Simulation summary

We ran EAM (force field) on FeNi₂ [Cmmm, #65] (+0.75% biaxial strain in the (100) plane) and found that its strain energy Es is 1.222 meV per atom and its average in-plane normal stress (+ tensile, − compressive) is 2.390 GPa.